First-principles data

* Co2Ti3 [P4/mmm], (110) surface, 4.2 Å slab: DFT (r2SCAN) (remark: doubtful) surface formation energy 2.1 J m⁻²
* MnKSb [P4/nmm], (100) surface, 11.4 Å slab: DFT (r2SCAN) (remark: not the ground state; doubtful: it includes the strain energy of another functional's geometry) surface formation energy 0.5 J m⁻²
* Sn6In5 [C2/m], (100) surface, 9.1 Å slab: MACE-MPA-0 (machine-learned potential) surface formation energy 0.3 J m⁻²
* FeMgF4 [C2/c], (001) surface, 3.6 Å slab: r2SCAN+rVV10 (remark: doubtful: it includes the strain energy of another functional's geometry) surface formation energy 0.7 J m⁻²
* NiVGe [P21/m], (010) surface, 12.1 Å slab: PET-OMat-S (machine-learned potential) surface formation energy 1.9 J m⁻²
* AlIn2As3 [P63mc], (10-10) surface, 10.9 Å slab: hybrid DFT (HSE06) surface formation energy 0.5 J m⁻²
* VCsSe3 [C2221], (110) surface, 6.5 Å slab: HISS (remark: doubtful: it includes the strain energy of another functional's geometry) surface formation energy 0.1 J m⁻²
* Pt5Pd3 [P4/mmm], (110) surface, 5.9 Å film: DFT (r2SCAN) surface formation energy 2.0 J m⁻²
* Ti2W2C3 [C2/m], (001) surface, 10.3 Å film: r2SCAN+SOC (remark: doubtful: it includes the strain energy of another functional's geometry) surface formation energy 2.7 J m⁻²
* NaCl-type CeO, (110) surface, 12.2 Å slab: DFT (r2SCAN) surface formation energy 1.7 J m⁻²
* Nb5W4Mo [P4/mmm], (101) surface, 12.6 Å film: r2SCAN+SOC (remark: doubtful: it includes the strain energy of another functional's geometry) surface formation energy 3.4 J m⁻²
* BaN3Cl [P21/m], (010) surface, 8.9 Å slab: hybrid DFT (HSE06) surface formation energy 0.3 J m⁻²
* BaPt4Si4 [I4/m], (100) surface, 12.7 Å film: BLYP (remark: doubtful: it includes the strain energy of another functional's geometry) surface formation energy 0.9 J m⁻²
* Ti2Zr2C3N [R-3m], (11-20) surface, 4.7 Å slab: PET-OMAD-S (machine-learned potential) surface formation energy 3.5 J m⁻²
* In2S3 [R-3c], (11-20) surface, 13.1 Å film: hybrid DFT (HSE06) surface formation energy 0.5 J m⁻²
* AlCoRuHf [F-43m], (110) surface, 4.3 Å slab: DFT (PBEsol) surface formation energy 2.3 J m⁻²
* WTa [Fd-3m], (110) surface, 9.1 Å slab: DFT (LDA) (remark: doubtful: it includes the strain energy of another functional's geometry) surface formation energy 3.4 J m⁻²
* Co2Ge3O8 [C2/m], (110) surface, 14.7 Å slab: r2SCAN+rVV10 (remark: doubtful: it includes the strain energy of another functional's geometry) surface formation energy 1.4 J m⁻²
* ScKSe2 [P-3m1], (10-10) surface, 13.6 Å slab: LAK (remark: doubtful: it includes the strain energy of another functional's geometry) surface formation energy 0.5 J m⁻²
* MoV2Nb8 [C2/m], (100) surface, 15.1 Å slab: DFT (r2SCAN) surface formation energy 2.7 J m⁻²
* GaZn3Cu [Cmcm], (100) surface, 4.3 Å slab: r2SCAN+D3(BJ)-ATM (remark: doubtful: it includes the strain energy of another functional's geometry) surface formation energy 1.1 J m⁻²
* Al2Os [I4/mmm], (100) surface, 9.5 Å slab: HSE12 (remark: doubtful: it includes the strain energy of another functional's geometry) surface formation energy 3.2 J m⁻²
* AlYSi [P-62m], (10-10) surface, 6.0 Å slab: PET-MAD-S 1.6 (machine-learned potential) surface formation energy 1.2 J m⁻²
* MnCr5Ta6 [Immm], (001) surface, 6.5 Å slab: SevenNet-0 (machine-learned potential) surface formation energy 3.3 J m⁻²
* Na3TaS4 [I-42m], (100) surface, 12.3 Å film: DFT (PBEsol) surface formation energy 0.4 J m⁻²
* ScNaS2 [R-3m], (11-20) surface, 7.4 Å slab: DFT (LDA) (remark: doubtful: it includes the strain energy of another functional's geometry) surface formation energy 0.9 J m⁻²
* AgAl [Pmmn], (001) surface, 4.7 Å film: TM (remark: doubtful: it includes the strain energy of another functional's geometry) surface formation energy 1.7 J m⁻²
* Al2PdPtLa [P4/nmm], (100) surface, 6.5 Å slab: DFT (r2SCAN) surface formation energy 1.3 J m⁻²
* SnHfS2 [R-3m], (10-10) surface, 10.0 Å slab: DFT (PBEsol) surface formation energy 1.0 J m⁻²
* Sr2N2Cl [C2/c], (010) surface, 8.1 Å slab: DFT (r2SCAN) surface formation energy 0.7 J m⁻²
* Mg3BN3 [P4/mmm], (110) surface, 4.4 Å slab: HSE12s (remark: doubtful: it includes the strain energy of another functional's geometry) surface formation energy 0.8 J m⁻²
* FeNb8 [Fmmm], (001) surface, 13.6 Å slab: MACE-MPA-0 (machine-learned potential) surface formation energy 2.2 J m⁻²